c-elemental silicon, aluminum at an interstitial site, net spin 1 μB at charge +2 and 0 μB at charge +1 | HSE06 (remark: such values missed their lab check) | relaxation energy (charge +2, from the geometry of charge +1): 0.01 eV | Huang Rhys factor (charge +2, from the geometry of charge +1): 0.32 | effective phonon energy (charge +2, along the +2/+1 configuration coordinate): 34 meV | relaxation energy (charge +1, from the geometry of charge +2): 0.01 eV | Huang Rhys factor (charge +1, from the geometry of charge +2): 0.31 | effective phonon energy (charge +1, along the +2/+1 configuration coordinate): 33 meV
monoclinic ZrO2 (P21/c), Ru on Zr's site, net spin 1 μB at charge -3 and 0 μB at charge -4, in a metastable form at charge -3 | HSE06 (remark: one charge is never the lowest (negative U); a lower electronic state was found; such values missed their lab check) | relaxation energy (charge -3, from the geometry of charge -4): 1.69 eV | relaxation energy (charge -4, from the geometry of charge -3): 1.60 eV
beta-gallia, platinum replacing gallium, on the Ga site with 6 O neighbours at a mean 2.00 Å, net spin 0 μB at charge +1 and 1 μB at charge 0 | HSE06 (remark: from an extrapolated curve; such values missed their lab check) | relaxation energy (charge 0, from the geometry of charge +1): 1.48 eV | Huang Rhys factor (charge 0, from the geometry of charge +1): 33
monoclinic hafnium dioxide, sodium replacing hafnium, net spin 1 μB at charge 0 and 0 μB at charge -1, in a metastable form at charge -1 | r2SCAN (remark: from an extrapolated curve; such values missed their lab check) | relaxation energy (charge 0, from the geometry of charge -1): 1.04 eV
diamond-cubic Ge (Fd-3m), interstitial Ti, net spin 2 μB at charge +2 and 3 μB at charge +1 | HISS (remark: such values missed their lab check) | relaxation energy (charge +2, from the geometry of charge +1): 0.05 eV | Huang Rhys factor (charge +2, from the geometry of charge +1): 3.4 | effective phonon energy (charge +2, along the +2/+1 configuration coordinate): 16 meV | relaxation energy (charge +1, from the geometry of charge +2): 0.05 eV | Huang Rhys factor (charge +1, from the geometry of charge +2): 3.3 | effective phonon energy (charge +1, along the +2/+1 configuration coordinate): 16 meV
wurtzite gallium(III) nitride, nitrogen vacancy complexed with cadmium replacing gallium, net spin 1 μB at charge +1 and 0 μB at charge 0 | r2SCAN (remark: one charge is never the lowest (negative U); from an extrapolated curve; such values missed their lab check) | relaxation energy (charge +1, from the geometry of charge 0): 0.51 eV | Huang Rhys factor (charge +1, from the geometry of charge 0): 21
4H-carborundum, silicon interstitial, net spin 0 μB at charge +4 and 1 μB at charge +3, in a metastable form at charge +3 | r2SCAN (remark: one charge is never the lowest (negative U); an unsure charge correction; such values missed their lab check) | relaxation energy (charge +4, from the geometry of charge +3): 0.32 eV | Huang Rhys factor (charge +4, from the geometry of charge +3): 4.2 | effective phonon energy (charge +4, along the +4/+3 configuration coordinate): 67 meV | effective phonon energy (charge +3, along the +4/+3 configuration coordinate): 56 meV | emission width at 0 K (hole capture at charge +3): 0.41 eV
beta-trisilicon tetranitride, phosphorus replacing nitrogen, on the N site with 3 Si neighbours at a mean 1.74 Å, net spin 1 μB at charge +1 and 0 μB at charge 0, in a metastable form at charge +1 | DD-r²SCAN (remark: one charge is never the lowest (negative U); such values missed their lab check) | relaxation energy (charge +1, from the geometry of charge 0): 1.12 eV | relaxation energy (charge 0, from the geometry of charge +1): 1.07 eV
α-quartz silicon dioxide (P3_221), copper at an interstitial site, net spin 1 μB at charge +2 and 0 μB at charge +1, in a metastable form at charge +1 | r2SCAN (remark: from an extrapolated curve; such values missed their lab check) | relaxation energy (charge +2, from the geometry of charge +1): 1.07 eV | Huang Rhys factor (charge +2, from the geometry of charge +1): 33
zinc blende GeSi, tungsten at an interstitial site, an ordered alloy, net spin 1 μB at charge +1 and 0 μB at charge 0 | DD-r²SCAN (remark: such values missed their lab check) | relaxation energy (charge +1, from the geometry of charge 0): 0.09 eV | Huang Rhys factor (charge +1, from the geometry of charge 0): 5.1 | effective phonon energy (charge +1, along the +1/0 configuration coordinate): 17 meV | relaxation energy (charge 0, from the geometry of charge +1): 0.09 eV | Huang Rhys factor (charge 0, from the geometry of charge +1): 4.7 | effective phonon energy (charge 0, along the +1/0 configuration coordinate): 19 meV
hexagonal lanthanum(III) oxide (P-3m1), lanthanum vacancy, net spin 0 μB at charge -1 and 1 μB at charge -2, in a metastable form at charge -2 | r2SCAN (remark: one charge is never the lowest (negative U); from an extrapolated curve; such values missed their lab check) | relaxation energy (charge -1, from the geometry of charge -2): 1.86 eV
InGaZnO4 (indium gallium zinc oxide) (P2/m), iridium replacing gallium, with its cations ordered, net spin 1 μB at charge +1 and 2 μB at charge 0 | r2SCAN (remark: such values missed their lab check) | relaxation energy (charge +1, from the geometry of charge 0): 1.00 eV | Huang Rhys factor (charge +1, from the geometry of charge 0): 23 | effective phonon energy (charge +1, along the +1/0 configuration coordinate): 39 meV | effective phonon energy (charge 0, along the +1/0 configuration coordinate): 31 meV